Simulation summary

H interstitial in amorphous In-Y-O (In:Y = 5:1)
functional: DD-PBE0
remark: a learned potential made the glass; not checked against measurements; in r2SCAN it would probably ionise first at some sites
site-to-site standard deviation of the lowest H hopping barrier, metal-to-metal hops, q = -1: 0.34 eV